{"formula": "CoFe3", "sg": "P4/mmm", "xc": "DFT-PBEsol", "DOS near E_F (about ±0.2 eV) [states/eV per atom]": 0.650, "mean Fermi velocity ⟨v_F⟩ [10⁵ m/s]": 3.231, "spin polarisation in the vicinity of the Fermi level [%]": -1.15, "largest local magnetic moment (spin contribution) [μB]": 2.526}
{"formula": "PtPdNi2Si4", "sg": "Pm", "case": "+1.6% biaxial strain in the (001) plane, other dimensions held", "xc": "DFT (LDA)", "DOS near E_F (about ±0.2 eV) [states/eV per atom]": 0.256, "E_strain [meV per atom]": 8.725, "mean in-plane stress σ_∥ (positive = tensile) [GPa]": 6.322}